| Formula | Space group | System | Method | Lowest optical phonon at the zone centre (negative if imaginary) [cm⁻¹] |
|---|---|---|---|---|
| wurtzite indium arsenide | - | uniaxial strain ∥ [112̄0]: +2%, transverse dimensions constant | DFT-LDA | 39.83 |
| tetragonal Co₄NiPtGa₆ intermetallic | I4/mmm | at a pressure of 15 GPa | r2SCAN meta-GGA | 85.78 |